Computed values

Q: What does RPBE//rev-vdW-DF2 give for Al(N(CH3)2)F2* → AlF2* + N(CH3)2* on the Al-terminated Al3Ta(110) surface?
A: The activation barrier from the adsorbed reactant is 1.06 eV and the energy of the transition state relative to the gas-phase reactant is -0.69 eV.